Simulation summary

harmonic transition-state theory on RPBE//rev-vdW-DF2 gives the reaction Al(CH2CHCH2)I2* → Al(CH2CHCH2)I* + I* on Al-terminated Ni2Al3(10-11) a log10(k_f/s⁻¹) at 200 °C of 9.8, a log10(k_f/s⁻¹) at 300 °C of 10.5, a log10(k_f/s⁻¹) at 400 °C of 11.0, a log10 of the site-normalized backward rate constant in s⁻¹ at unit coverages, 300 °C of 5.9 and a log10 of the reactive uptake coefficient per gas-surface collision at T = 300 °C of 0.0.
harmonic transition-state theory on optB88-vdW//rev-vdW-DF2 gives the reaction AlH(acac)* → Al(acac)* + H* on Al/Cu-terminated η2-CuAl(001) (axes b < c < a) (acac: acetylacetonate) (remark: the same calculation in rev-vdW-DF2 missed its lab check on barriers) a log10(k_f/s⁻¹) at 200 °C of 0.7, a log10(k_f/s⁻¹) at 300 °C of 2.9, a log10(k_f/s⁻¹) at 400 °C of 4.5 and a log10 of the site-normalized backward rate constant in s⁻¹ at unit coverages, 300 °C of 7.3.
harmonic transition-state theory on rev-vdW-DF2 predicts that CH₃CH₂C(ads) → CH₃CHC(ads) + H(ads) on Al-terminated D023-ZrAl₃(110) (remark: this method missed its lab check on barriers) has a log10(k_f/s⁻¹) at 200 °C of 8.4, a log10(k_f/s⁻¹) at 300 °C of 9.1, a log10(k_f/s⁻¹) at 400 °C of 9.5 and a log10 of the site-normalized backward rate constant in s⁻¹ at unit coverages, 300 °C of 8.8.
harmonic transition-state theory on optB88-vdW//rev-vdW-DF2 predicts that the formation of SiCl₂SiCl₃* and Cl* from Si₂Cl₆* on the Co/Si-terminated CoSi(100) slab with PF₃ preadsorbed at a surface density of 3.4 nm⁻² (1.17 nm² cell) (remark: the same calculation in rev-vdW-DF2 missed its lab check on clean surfaces' barriers; may be too fast, as any rise to the separated fragments isn't counted) has a log10(k_f/s⁻¹) at 200 °C of 11.2, a log10(k_f/s⁻¹) at 300 °C of 11.4, a log10(k_f/s⁻¹) at 400 °C of 11.6 and a decadic logarithm of the reactive sticking coefficient at 300 °C in the absence of blocking by the layer of 0.0.
harmonic transition-state theory on RPBE//rev-vdW-DF2 predicts that the elementary step MoCl₄* → MoCl₃* + Cl* on CO-covered Mo(110) with 10.7 preadsorbed CO per nm² (1.12 nm² cell) (remark: it may split as it lands; a ligand has nearly left the adsorbed molecule; the saddle has no imaginary mode on a rigid slab; may be too fast, as any rise to the separated fragments isn't counted; the reactant is unbound in this method, so this means little) has a log10(k_f/s⁻¹) at 200 °C of -9.1, a log10(k_f/s⁻¹) at 300 °C of -5.5 and a log10(k_f/s⁻¹) at 400 °C of -3.0.
harmonic transition-state theory on r2SCAN+rVV10//rev-vdW-DF2 gives the reaction CH2CHCH* → CHCHCH* + H* on Ni-terminated δ-Ni2Si(100) (axes b < a < c) precovered with 15.3 Si per nm² (1.05 nm² cell) (remark: the same calculation in rev-vdW-DF2 missed its lab check on clean surfaces' barriers; the surface itself rearranges) a log10(k_f/s⁻¹) at 200 °C of -2.9, a log10(k_f/s⁻¹) at 300 °C of 0.1 and a log10(k_f/s⁻¹) at 400 °C of 2.2.
harmonic transition-state theory on RPBE//rev-vdW-DF2 predicts that CH₃OH* dissociation to CH₂OH* + H* on Cl/Rh(211) with 5.6 Cl atoms/nm² (1.07 nm² cell) (remark: the barrier may be too high, as the path starts above the reactants' lowest state) has a log10(k_f/s⁻¹) at 200 °C of 4.5, a log10(k_f/s⁻¹) at 300 °C of 5.9, a log10(k_f/s⁻¹) at 400 °C of 6.9 and a log10 of the site-normalized backward rate constant in s⁻¹ at unit coverages, 300 °C of 9.6.
harmonic transition-state theory on RPBE//rev-vdW-DF2 predicts that the reaction Ir(CH2CHCHCH2)(Cp)* + O* → Ir(CH2CHCHCH2)* + cyclo[CH(O)CHCHCHCH]* on Ir(100) (remark: the path may rise further; only an estimate, as no saddle converged) has a log10 of the forward rate coefficient in s⁻¹ per surface site at 200 °C, for unit coverages of the reactants of 8.6, a log10 of the forward rate coefficient in s⁻¹ per surface site at 300 °C, for unit coverages of the reactants of 9.2, a log10 of the forward rate coefficient in s⁻¹ per surface site at 400 °C, for unit coverages of the reactants of 9.7 and a log10 of the site-normalized backward rate constant in s⁻¹ at unit coverages, 300 °C of -12.8.
harmonic transition-state theory on optB88-vdW//rev-vdW-DF2 gives loss of one H atom from adsorbed CH₃N(CH₃)CH₂CH₂NCH₃ to the surface, forming CH₃N(CH₃)CH₂CH₂NCH₂* and H*, on Al-terminated NiAl(100) (remark: the same calculation in rev-vdW-DF2 missed its lab check on barriers; the barrier may be too low, as DFT didn't follow the whole path) a log10(k_f/s⁻¹) at 200 °C of 4.7, a log10(k_f/s⁻¹) at 300 °C of 6.2, a log10(k_f/s⁻¹) at 400 °C of 7.2 and a log10 of the site-normalized backward rate constant in s⁻¹ at unit coverages, 300 °C of 0.6.
harmonic transition-state theory on r2SCAN+rVV10//rev-vdW-DF2 gives the reaction SiH3CH3* → CH3* + SiH3* on Si-terminated C54-TiSi2(111) precovered with 10.3 Cl per nm² (1.36 nm² cell) (remark: the same calculation in rev-vdW-DF2 missed its lab check on clean surfaces' barriers; the surface itself rearranges; the layer rearranges into a lower form than its reference; the layer has a lower arrangement that the search missed; the barrier may be too high, as the path starts above the reactants' lowest state; counts from the reactant's rearranged layer; the top may be too high, as its layer is in a higher form than the reactant's; may include a further rebuilding of the surface) a log10(k_f/s⁻¹) at 200 °C of -21.0, a log10(k_f/s⁻¹) at 300 °C of -15.5 and a log10(k_f/s⁻¹) at 400 °C of -11.7.
harmonic transition-state theory on rev-vdW-DF2 gives the elementary step Mo(NH₃)(CO)₄* → Mo(NH₂)(CO)₄* + H* on β-Mo₂N(001) (Mo/N termination) (remark: this method missed its lab check on barriers) a log10(k_f/s⁻¹) at 200 °C of 1.9, a log10(k_f/s⁻¹) at 300 °C of 3.7 and a log10(k_f/s⁻¹) at 400 °C of 5.0.
harmonic transition-state theory on r2SCAN+rVV10//rev-vdW-DF2 predicts that CH₃OH* → CH₃* + OH* on CH₂CHCHCH₂-precovered Ru(0001) (2.0 CH₂CHCHCH₂/nm²) (1.02 nm² cell) (remark: the same calculation in rev-vdW-DF2 missed its lab check on clean surfaces' barriers; a structure isn't fully relaxed; a lower path, on which other bonds change too, may exist) has a log10(k_f/s⁻¹) at 200 °C of 3.4, a log10(k_f/s⁻¹) at 300 °C of 5.5, a log10(k_f/s⁻¹) at 400 °C of 7.0, a log10 of the site-normalized backward rate constant in s⁻¹ at unit coverages, 300 °C of -4.4 and a decadic logarithm of the reactive sticking coefficient at 300 °C in the absence of blocking by the layer of -5.1.
harmonic transition-state theory on RPBE//rev-vdW-DF2 predicts that the reaction Hf(MeCp)2(NH3)* → Hf(MeCp)(NH3)* + (MeCp)* on Hf/N-terminated HfN(100) has a log10(k_f/s⁻¹) at 200 °C of 13.0, a log10(k_f/s⁻¹) at 300 °C of 13.1, a log10(k_f/s⁻¹) at 400 °C of 13.1 and a log10 of the site-normalized backward rate constant in s⁻¹ at unit coverages, 300 °C of 1.8.
harmonic transition-state theory on rev-vdW-DF2 predicts that the surface reaction SiF₂I(a) → SiF₂(a) + I(a) on the Si termination of HfSi(210) (unit cell axes b < c < a) (remark: this method missed its lab check on barriers) has a log10(k_f/s⁻¹) at 200 °C of 11.8, a log10(k_f/s⁻¹) at 300 °C of 12.0, a log10(k_f/s⁻¹) at 400 °C of 12.1 and a log10 of the site-normalized backward rate constant in s⁻¹ at unit coverages, 300 °C of 12.1.
harmonic transition-state theory on r2SCAN+rVV10//rev-vdW-DF2 gives loss of one H atom from adsorbed HCHO to the surface, forming HCO* and H*, on Si-terminated Mo₅Si₃(110) (remark: the same calculation in rev-vdW-DF2 missed its lab check on barriers) a log10(k_f/s⁻¹) at 200 °C of 4.9, a log10(k_f/s⁻¹) at 300 °C of 6.4, a log10(k_f/s⁻¹) at 400 °C of 7.5, a log10 of the site-normalized backward rate constant in s⁻¹ at unit coverages, 300 °C of 7.4 and a log10 of the reactive uptake coefficient per gas-surface collision at T = 300 °C of 0.0.
harmonic transition-state theory on r2SCAN+rVV10//rev-vdW-DF2 gives the reaction Ni(CH₂CHCH₂)₂* → Ni(CH₂CHCH₂)* + CH₂CHCH₂* on Ni/Si-terminated NiSi(111) precovered with 1.7 CH₂CHCH₂ per nm² (1.16 nm² cell) (remark: the same calculation in rev-vdW-DF2 missed its lab check on clean surfaces' barriers; the layer rearranges into a higher form than its reference, and a lower one may exist; may be too fast, as any rise to the separated fragments isn't counted) a log10(k_f/s⁻¹) at 200 °C of 11.0, a log10(k_f/s⁻¹) at 300 °C of 11.4, a log10(k_f/s⁻¹) at 400 °C of 11.6 and a decadic logarithm of the reactive sticking coefficient at 300 °C in the absence of blocking by the layer of 0.0.